Q: What does r2SCAN give for an In atom (bonded to 5 O; 3.00 Å from the defect) at interstitial H (charge -1; as H on metal; nearest metals In at 1.8 Å, In at 2.0 Å, Ga at 2.8 Å, In at 3.0 Å and Ga at 3.7 Å) in amorphous In-Ga oxide (In:Ga = 3:1) (remark: such values missed their lab check, which had only other elements; a learned potential made the glass; usually not the lowest form at this charge)?
A: The ¹¹⁵In nuclear quadrupole coupling constant (C_Q) is 305 MHz and the quadrupole asymmetry parameter η is 0.65.

Task: estimate the transition-state theory on r2SCAN+rVV10 with PBEsol's prefactor result for one adsorbed Rh atom at an A-type step (square microfacet) of Rh(111) with an alternating Rh–Ni step edge (remark: this method missed its lab check on barriers; the slab's magnetism may be an artefact; the added element's arrangement is assumed).
Answer: hopping rate per path for step descent at 25 °C 3.9 s⁻¹, hopping rate per path for step descent at 100 °C 870 s⁻¹, hopping rate per path for step descent at 250 °C 410000 s⁻¹ and hopping rate per path for step descent at 400 °C 1.3e+07 s⁻¹

Q: What does r2SCAN give for a suspended (110)-oriented film, 1.14 nm in thickness, of WSi2 [I4/mmm] (thickness 5 ML, temperature 300 K, current direction [1-1-1], resolved by atomic-sphere weights)?
A: The ballistic conductance projected onto layer 1 from the top (W + Si), normalized to the total is 34.7 %, the ballistic conductance projected onto layer 2 from the top (W + Si), normalized to the total is 10.3 % and the ballistic conductance projected onto layer 3 from the top (W + Si), normalized to the total is 10.0 %.

Task: estimate the LDA result for Zn/Zr co-substituted AlN in the layered hexagonal phase, kept flat, with cation-site fractions of 8.33% and 8.33%, respectively (zero stress, one Al40Zn4Zr4N48 special quasirandom structure (SQS)) (remark: not checked against measurements).
Answer: lattice parameter a 3.321 Å and c-axis lattice parameter 4.224 Å